Q: What does DFT-PBEsol give for CsRb2NbSe3Te (Cm, no. 8) (uniaxially strained by +3% along [010], zero transverse strain)?
A: The lowest optical phonon at the zone centre (negative if imaginary) is 26.85 cm⁻¹.

Task: estimate the DFT-PBEsol result for In5P2As3 (Cm, no. 8) (under 1.5 GPa pressure).
Answer: lowest optical phonon at the zone centre (negative if imaginary) 45.67 cm⁻¹

Q: What does SevenNet-0 (machine-learned potential) give for InAl2NSb2 (Cm)?
A: The lowest optical phonon at the zone centre (negative if imaginary) is 19.79 cm⁻¹.

Q: What does DFT (LDA) give for Al2C (P-3m1, no. 164)?
A: The lowest optical phonon at the zone centre (negative if imaginary) is 294.9 cm⁻¹.

Task: estimate the HSEsol result for ScNbO4 (scandium niobate) (Cmc21, no. 36).
Answer: lowest optical phonon at the zone centre (negative if imaginary) 44.84 cm⁻¹

Q: What does hybrid DFT (HSE06) give for MgHgZnCdTe4 (Cm, no. 8)?
A: The lowest optical phonon at the zone centre (negative if imaginary) is 27.65 cm⁻¹.

Task: estimate the DFT-PBEsol result for SrHfSe3 (strontium hafnium selenide) (P-1, no. 2) (remark: doubtful: differences from other cells or methods may come from unequal k-meshes, smearings or other settings).
Answer: lowest optical phonon at the zone centre (negative if imaginary) -41.63 cm⁻¹

Task: estimate the hybrid DFT (HSE06) result for CrB-type yttrium monosilicide (+1.6% uniaxial strain parallel to [100]).
Answer: lowest optical phonon at the zone centre (negative if imaginary) 150.5 cm⁻¹

Q: What does DFT-PBEsol give for Cd8S6SeTe (R3m, no. 160) (+2% uniaxial strain parallel to [0001])?
A: The lowest optical phonon at the zone centre (negative if imaginary) is 17.30 cm⁻¹.

Q: What does DFT-PBEsol give for CsBrF2 (R-3m)?
A: The lowest optical phonon at the zone centre (negative if imaginary) is 48.95 cm⁻¹, the mean electronic relative permittivity is 2.205, the long-wavelength refractive index (mean over directions) is 1.485 and the birefringence (extraordinary less ordinary index) is 0.182.

Task: estimate the PET-MAD-S 1.6 (machine-learned potential) result for Ge3Si7 (Imm2, no. 44).
Answer: lowest optical phonon at the zone centre (negative if imaginary) 81.09 cm⁻¹

Q: What does DFT (r2SCAN) give for Mg3BN3 (magnesium boron nitride) (P4/mmm, no. 123) (under 4 GPa pressure)?
A: The lowest optical phonon at the zone centre (negative if imaginary) is 151.5 cm⁻¹, the mean lattice thermal conductivity at 300 K is 22.39 W/(m K), the lattice thermal conductivity across the c axis at 300 K is 25.65 W/(m K), the lattice thermal conductivity along the c axis at 300 K is 15.87 W/(m K) and the mean lattice thermal conductivity at 300 K with a single isotope of each element is 23.26 W/(m K).

Q: What does rVV10 give for Sn2SSe3 (P-3m1, no. 164) (at the lattice parameters of Pt2SSe3)?
A: The lowest optical phonon at the zone centre (negative if imaginary) is 62.22 cm⁻¹.

Q: What does DFT-PBEsol give for SnSTe (I212121, no. 24) (-1% uniaxial strain parallel to [100])?
A: The lowest optical phonon at the zone centre (negative if imaginary) is -26.09 cm⁻¹.

Task: estimate the DFT (r2SCAN) result for LiSb3O4Cl2 (Amm2, no. 38).
Answer: lowest optical phonon at the zone centre (negative if imaginary) 80.00 cm⁻¹

Q: What does AM05 give for NaLiBe2Sb2 (P-3m1, no. 164) (+1.2% uniaxial strain parallel to [11-20])?
A: The lowest optical phonon at the zone centre (negative if imaginary) is 47.30 cm⁻¹.